Calculated properties

DD-PBE0 on HSE06 geometries gives La on Hf's site next to S on O's site in monoclinic HfO2 [P21/c] (charge 0, spin 1/2, on the O site with 3 Hf at a mean 2.08 Å, about C1 symmetry, nucleus: Hf with 7 O at 2.05 to 2.26 Å and 1 S at 2.74 Å, 2.74 Å from the atom with the most spin) (remark: this charge is never the stable one; the isotropic part lacks core polarization) an isotropic hyperfine coupling constant of ¹⁷⁷Hf of -10.7 MHz and a ¹⁷⁷Hf anisotropic hyperfine parameter b (A∥ = a + 2b) of 0.31 MHz.